DFT results

BEEF-vdW gives Ba4BiSbO8 in Cmmm a mean electron effective mass of 0.49 electron masses.
PBEsol gives trigonal Ba2 Mg1 S3 in No. 164 a mean electron effective mass of 0.43 electron masses.
PBEsol gives Zr2HgI2Br2 in C2/m (remark: doubtful) a mean electron effective mass of 0.53 electron masses.
r2SCAN gives Li3VSe4 in P-43m a mean electron effective mass of 2.12 electron masses.
HSEsol+SOC gives SnSi2Ge3N8 in Pm a mean electron effective mass of 0.33 electron masses.
mBJ gives cubic Au1 Ga1 Li1 Sc1 in No. 216 a mean electron effective mass of 0.95 electron masses.
r2SCAN predicts that triclinic Ag1 Lu3 O6 in No. 2 has a mean electron effective mass of 1.29 electron masses.
SG4 predicts that BaSr2CaSe3S in Pm (remark: doubtful) has a mean electron effective mass of 0.40 electron masses.
LDA predicts that tetragonal Hf1 S4 Sn1 in No. 82 (remark: doubtful: it relaxed to a cell whose proportions differ from the given one's by over 8%) has a mean electron effective mass of 0.55 electron masses.
SCAN predicts that cubic Li1 Nb1 Os1 Pb1 in No. 216 has a mean electron effective mass of 0.44 electron masses.
MVS predicts that monoclinic Al1 Na1 S2 in No. 15 has a mean electron effective mass of 0.34 electron masses.
PBEsol gives triclinic Cs3 H4 Rb1 Se4 in No. 1 a mean electron effective mass of 0.34 electron masses.
r2SCAN predicts that tetragonal O4 Ta1 Y1 in No. 125 has a mean electron effective mass of 3.18 electron masses.
PBEsol predicts that InGa5B2N8 in R3m has a mean electron effective mass of 0.26 electron masses.
optB86b-vdW gives triclinic Br1 Cl3 I8 in No. 1 a mean electron effective mass of 0.85 electron masses.
PBEsol predicts that trigonal O6 Pb2 Ti1 in No. 162 has a mean electron effective mass of 0.24 electron masses.
r2SCAN gives trigonal Cd4 Pb2 S1 Se5 in No. 156 a mean electron effective mass of 0.23 electron masses.
r2SCAN predicts that triclinic As1 Bi2 In1 O16 Ta4 in No. 1 (remark: doubtful) has a mean electron effective mass of 2.50 electron masses.
LDA gives KSeO2Cl in P21/m (remark: doubtful) a mean electron effective mass of 0.48 electron masses.
GLLB-SC gives monoclinic Cd1 Pb1 S4 Sr2 in No. 10 a mean electron effective mass of 0.32 electron masses.
r²SCAN+D3(BJ) gives monoclinic Al1 B2 Ga2 N5 in No. 8 a mean electron effective mass of 0.40 electron masses.
HSE06 predicts that rhombohedral Cd1 Se3 Te1 Zn3 in No. 160 has a mean electron effective mass of 0.12 electron masses.
r2SCAN gives rhombohedral Al3 As8 Ga4 In1 in No. 160 a mean electron effective mass of 0.07 electron masses.
r²SCAN+rVV10 gives orthorhombic Bi1 In1 Pb2 S5 in No. 36 (remark: doubtful) a mean electron effective mass of 0.35 electron masses.